Calculations on CaNiZnSi2 in I-4m2 with PET-OMat-S (machine-learned potential) yield a lowest q = 0 optical phonon frequency ν$_{opt}$ (minus sign if imaginary) of 116.7 cm^-1.
With PET-MAD-S 1.6+D3(BJ) (machine-learned potential), we obtain for Ba2SF2 in P-3m1 a lowest q = 0 optical phonon frequency ν$_{opt}$ (minus sign if imaginary) of 76.96 cm^-1, an isotropic average of the lattice thermal conductivity tensor at 300 K of 7.137 W/m·K, an in-plane (⊥ c) lattice thermal conductivity at 300 K of 7.234 W/m·K, a κ$_{ph}$ ∥ c at 300 K of 6.942 W/m·K and an isotopically pure lattice thermal conductivity κ$_{pure}$ at 300 K, averaged over x, y and z of 7.163 W/m·K.
With PBEsol, we obtain for Zn3IrSn8 in Pm-3m a lowest q = 0 optical phonon frequency ν$_{opt}$ (minus sign if imaginary) of 49.48 cm^-1.
Calculations on trigonal Ca$_{2}$CdP$_{2}$ in P3m1, no. 156 with PBEsol yield a lowest q = 0 optical phonon frequency ν$_{opt}$ (minus sign if imaginary) of 114.5 cm^-1.